DFT results

Task: estimate the DFT (r2SCAN) result for the (010) surface plane of triclinic Hf14MoO32Zr [P1, no. 1].
Answer: specific surface energy 1.58 J/m²

Task: estimate the DFT (r2SCAN) result for orthorhombic Cl3Gd [Cmcm, no. 63].
Answer: enthalpy of formation -2.60 eV/atom
In experiments on Cl3Gd (P63/m), the formation enthalpy is -1008 kJ/mol (298 K).

Task: estimate the DFT (r2SCAN) result for beta-GaS [P63/mmc].
Answer: density ρ 3.74 g/cm3, energy above the convex hull of competing phases -94 meV per atom and cohesion energy 3.67 eV/atom
In experiments on GaS (P63/mmc), the density is 3.86 g/cm³ (hexagonal (lamellar)).

Task: estimate the HSE06+D3 result for rhombohedral GeSeSn4Te4 [R3m, no. 160].
Answer: calculated smallest direct band-gap energy E_g,dir 0.34 eV, calculated fundamental gap including spin–orbit effects 0.10 eV, density ρ 6.54 g/cm3 and energy above the convex hull of competing phases 22 meV per atom

Task: estimate the DFT (r2SCAN) result for a neutral W-site vacancy (VW) in tetragonal Ru2SiW [P4/mmm, no. 123].
Answer: change in net spin moment caused by a single vacancy 0.00 Bohr magnetons

Q: What does DFT (r2SCAN) give for B2 InY?
A: The lowest energy change on exchanging the positions of two dissimilar atoms is 1.63 eV.

Q: What does DFT (r2SCAN) give for the (011) surface plane of monoclinic Ge4Sc2Ta3 [P21/c, no. 14]?
A: The specific surface energy is 1.42 J/m².

Q: What does r²SCAN+rVV10 give for ZnIn2GeN4 [Pmn21]?
A: The density ρ is 6.63 g/cm3, the energy above the convex hull of competing phases is 21 meV per atom and the cohesion energy is 4.03 eV/atom.

Task: estimate the r²SCAN+rVV10 result for monoclinic AlCdCuTe3 [Cm, no. 8].
Answer: density ρ 5.52 g/cm3, energy above the convex hull of competing phases 16 meV per atom and cohesion energy 3.19 eV/atom

Q: What does DFT (r2SCAN) give for marcasite-type RuSb2 [Pnnm]?
A: The net magnetization is 0.00 μ_B/atom.

Task: estimate the DFT (r2SCAN) result for monoclinic CaO5Te2 [P21/c, no. 14].
Answer: shear modulus μ 19 GPa and E 47 GPa

Q: What does r²SCAN+U+rVV10 give for triclinic Hf5O14Pb5 [P1, no. 1]?
A: The density ρ is 10.03 g/cm3 and the energy above the convex hull of competing phases is 139 meV per atom.

Q: What does r²SCAN+rVV10, against HSE06's band edges give for N at an interstitial site (N(i)) in cubic ordered In0.75Ga0.25Sb [P-43m, no. 215]?
A: The donor CTL below the CB minimum is 0.23 eV and the distance of the deepest charge transition level from the closer band edge is 0.17 eV.

Task: estimate the r²SCAN with independent particles and HSE06's gap, at long wavelengths result for MnGa2S4 [I-4] (gap: HSE06, wavelength: 589, thickness: 500).
Answer: static refractive index in the independent-particle approximation 2.29 and long-wavelength birefringence in the independent-particle approximation 0.019

Task: estimate the DFT (r2SCAN) result for the (11-20) surface plane of trigonal O8SrZn7 [P3m1, no. 156].
Answer: specific surface energy 0.64 J/m²

Q: What does the study of a defect (r²SCAN+rVV10, against HSE06's band edges, with one trapped carrier's self-interaction removed) give for Cu incorporated on the Cd sublattice (CuCd) in trigonal ordered CdSe0.8S0.2 [P3m1, no. 156]?
A: The E_form (mid-gap Fermi level, growth conditions favoring the defect) is 0.43 eV.